First-principles data

Y3AlO6 (space group R3) / LDA (remark: doubtful: it includes the strain energy of another functional's geometry) / formation energy -3.70 eV per atom
tetragonal ZnSnO2 (space group #99) / SevenNet-l3i5 (machine-learned potential) (remark: doubtful: it includes the strain energy of another functional's geometry) / formation energy -1.15 eV per atom
Cs2TaNbS6 (space group Fm-3m) / PET-MAD-S 1.6+D3(BJ) (machine-learned potential) / formation energy -1.28 eV per atom
trigonal In2AuSb3 (space group #164) / MACE-MPA-0 (machine-learned potential) / formation energy -0.03 eV per atom
tetragonal TiTaMo6 (space group #123) / PBE / formation energy -0.12 eV per atom
monoclinic MgSiO3 (space group #12) / optB88-vdW (remark: doubtful: it includes the strain energy of another functional's geometry) / formation energy -3.07 eV per atom [measured: MgSiO3 (phase not stated): formation enthalpy -370.2 kcal/mol, or -3.211 eV/atom (298 K)]
tetragonal CuAlO2 (space group #123) / LDA (remark: doubtful: it includes the strain energy of another functional's geometry) / formation energy -1.53 eV per atom
GeSi5 (space group Cmc21) / LDA / formation energy 0.12 eV per atom
monoclinic TiSi3O8 (space group #12) / r2SCAN / formation energy -2.97 eV per atom
LaZn3Si2 (space group P6/mmm) / PBEsol / formation energy -0.22 eV per atom
tetragonal ScTaO4 (space group #115) / PBE (remark: doubtful: it includes the strain energy of another functional's geometry) / formation energy -3.02 eV per atom
tetragonal Na2Ni2CS (space group #99) / PBE (remark: doubtful: it includes the strain energy of another functional's geometry) / formation energy -0.04 eV per atom